Calculated properties

Within HSE06 (relaxed in HSE06), the Cl_O defect in amorphous In2O3 (at an O site originally bonded to In at 2.10 Å, In at 2.18 Å, In at 2.21 Å, In at 2.22 Å) (remark: a learned potential made the glass; not checked against measurements; one site in one model; includes a lasting rearrangement of the glass) is found to have a reaction energy of filling the O vacancy (negative if favourable) (from ½Cl2, charge +2 when empty and +1 when filled, Fermi level at the conduction band minimum) of -0.98 eV.
Cl_O in amorphous Ga-Zn oxide (Ga:Zn = 1:2) (at an O site originally bonded to Ga at 1.86 Å, Ga at 1.88 Å, Zn at 1.96 Å) was studied in DD-PBE0 (remark: a learned potential made the glass; not checked against measurements; one site in one model; includes a lasting rearrangement of the glass), where its reaction energy of filling the O vacancy (negative if favourable) (from ½Cl2, charge 0 when empty and +1 when filled, Fermi level at the conduction band minimum) equals -1.32 eV and its reaction energy of filling the O vacancy (negative if favourable) (from ½Cl2, charge +2 when empty and +1 when filled, Fermi level at the conduction band minimum) equals -3.42 eV.
Within DD-PBE0, the chlorine-on-oxygen substitutional defect in amorphous indium-gallium-zinc oxide (In:Ga:Zn molar ratio of 5:1:6) (at an O site originally bonded to Zn at 1.94 Å, Zn at 1.97 Å, Zn at 2.03 Å, In at 2.10 Å) (remark: a learned potential made the glass; not checked against measurements; one site in one model; includes a lasting rearrangement of the glass) is found to have a reaction energy of filling the O vacancy (negative if favourable) (from ½Cl2, charge 0 when empty and +1 when filled, Fermi level at the conduction band minimum) of -1.90 eV and a reaction energy of filling the O vacancy (negative if favourable) (from ½Cl2, charge +2 when empty and +1 when filled, Fermi level at the conduction band minimum) of -1.90 eV.
the chlorine-on-oxygen substitutional defect in amorphous indium-gallium-zinc oxide (In:Ga:Zn molar ratio of 2:1:2) (at an O site originally bonded to Ga at 1.82 Å, In at 2.17 Å, In at 2.27 Å, In at 2.31 Å) was studied in HISS (remark: a learned potential made the glass; not checked against measurements; one site in one model), where its reaction energy of filling the O vacancy (negative if favourable) (from ½Cl2, charge 0 when empty and +1 when filled, Fermi level at the conduction band minimum) equals -1.61 eV and its reaction energy of filling the O vacancy (negative if favourable) (from ½Cl2, charge +2 when empty and +1 when filled, Fermi level at the conduction band minimum) equals -2.20 eV.
Cl_O in amorphous In-Zn oxide (In:Zn = 1:5) (at an O site originally bonded to Zn at 1.94 Å, Zn at 1.94 Å, Zn at 2.03 Å, Zn at 2.14 Å) was studied in hybrid DFT (HSE06) (remark: a learned potential made the glass; not checked against measurements; one site in one model; includes a lasting rearrangement of the glass), where its reaction energy of filling the O vacancy (negative if favourable) (from ½Cl2, charge +2 when empty and +1 when filled, Fermi level at the conduction band minimum) equals -1.85 eV.
Within HISS, Cl on O's site in amorphous Ga-Zn oxide (Ga:Zn = 5:1) (at an O site originally bonded to Ga at 1.81 Å, Ga at 1.92 Å, Zn at 2.02 Å) (remark: a learned potential made the glass; not checked against measurements; one site in one model) is found to have a reaction energy of filling the O vacancy (negative if favourable) (from ½Cl2, charge 0 when empty and +1 when filled, Fermi level at the conduction band minimum) of -0.42 eV and a reaction energy of filling the O vacancy (negative if favourable) (from ½Cl2, charge +2 when empty and +1 when filled, Fermi level at the conduction band minimum) of -2.64 eV.